a collision-limit estimate on ωB97M(2)//PBE0-D3(BJ) run on the gas-phase reaction InBr3(NHMe2) → InBr3 + HNMe2 (remark: not checked against measurements) finished: log10 of an upper bound on the high-pressure rate constant in s⁻¹ (200 °C) = 2.8, log10 of an upper bound on the high-pressure rate constant in s⁻¹ (300 °C) = 5.6, log10 of an upper bound on the high-pressure rate constant in s⁻¹ (400 °C) = 7.5
rev-vdW-DF2 run on Ti(CH2)Cl3 on N/Ti-terminated TiN(100) (remark: this method missed its lab check) finished: formation energy (against Ti(s), CH4(g), HCl(g) and H2(g)) = -5.58 eV
ωB97M-V//ωB97X-D3(BJ) run on gas-phase dissociation AlH(OMe)⁺ → AlH + OCH3⁺ (rearranged) (remark: not checked against measurements) finished: dissociation energy at 0 K = 3.70 eV
r2SCAN+rVV10 run on Ga-doped layered hexagonal Al0.75Sc0.25N (16.7% of cation sites, layers held flat), wz (0001) in-plane lattice, ε∥ = 0%, 1 SQS, Al28Sc12Ga8N48 finished: effective coordination number of N = 3.4, mean bond length of N = 1.881 Å
r2SCAN meta-GGA run on IrAl intermetallic (Pm-3m), unsupported Ø 0.49 nm nanowire with [110] axial orientation, made, 6 atoms per unit cell, composition Al3Ir3 (remark: not checked against measurements; magnetic here, unlike the bulk, perhaps spuriously) finished: excess energy over the bulk crystal (0 K) = 1.963 eV/atom, excess energy per nominal surface area (0 K) = 2.88 J/m²
r2SCAN with HSE06 band edges run on alpha-alumina, K-on-Al substitution, μi = μi(pure element) for every species (remark: not converged with the cell's size; not checked against measurements) finished: formation energy with Fermi level in mid gap = 8.06 eV, most stable charge with Fermi level in mid gap = -2 e
scalar-relativistic r2SCAN run on neutral Kr atom interacting with a neutral Lu atom in vacuum, lowest electronic state found, unrestricted calculation finished: expectation value of S² (2.4 Å apart) = 0.86, expectation value of S² (2.6 Å apart) = 0.91, expectation value of S² (2.8 Å apart) = 0.91, expectation value of S² (3 Å apart) = 0.90, expectation value of S² (3.25 Å apart) = 0.90, expectation value of S² (3.5 Å apart) = 0.89
LAK on r2SCAN geometries run on amorphous phase of InGaZnO4 (270 K/ps quench), O atom (bonded to 2 In and 2 Zn; to 1 In, 1 Ga and 1 Zn without the defect; 3.52 Å from the defect) at interstitial H (charge -1; as a hydroxyl; nearest metals In at 2.5 Å, In at 2.5 Å, In at 2.8 Å, Zn at 2.8 Å and In at 3.0 Å) (remark: such values missed their lab check; a learned potential made the glass; metals trap two of the electrons, and in HSE06 such forms are almost never as stable as charge +1; the sign means little, as η is near 1) finished: quadrupole coupling C_Q of ¹⁷O = -1.55 MHz
RPBE-D3//r2SCAN+rVV10 run on SiMe3Cl adsorbed on bare MgO(100), coverage 0.71 per nm², reacted: split into SiC3H9 (on O) and Cl (on Mg), 1 Si-Cl bond opened (remark: not checked against measurements; other products may be lower) finished: reactive adsorption energy from the gas (negative if exothermic) = -1.17 eV
HISS run on interstitial hydrogen in amorphous indium gallium zinc oxide (In:Ga:Zn = 2:3:1) (remark: a learned potential made the glass; not checked against measurements; some of its traps are shallow in r2SCAN, and may ionise in a larger cell) finished: standard deviation over sites of the energy as a hydroxyl beside two trapped electrons less that as a hydride (charge -1) = 0.49 eV
ωB97M-V/SMD//B3LYP-D4 run on second transition state in the aqueous oxidation of the Si-H bond of Si-H on the dimer of a nine-atom cage cut from Si(100) and capped with H (a cluster model of silicon) by HO2⁻, 3 further explicit waters, etchant at 1 mol/L, multistep oxidation; at this point: H-O forms, Si-H breaks, O-O breaks and H transfer (remark: probably too high, as this functional overestimates saddles with a long O-O bond) finished: Si-H Wiberg bond order (bond to the leaving group) = 0.58, intrinsic atomic orbital charge on the central Si = 0.43 e, intrinsic atomic orbital charge on the leaving H = -0.07 e
r2SCAN-D4//ωB97X-D3(BJ) run on electron-impact fragmentation of CH2OH gas into the cation HCHO⁺ and the atomic anion H⁻, parent molecule: hydroxymethyl radical (remark: not checked against measurements) finished: thermochemical threshold energy at 0 K = 11.33 eV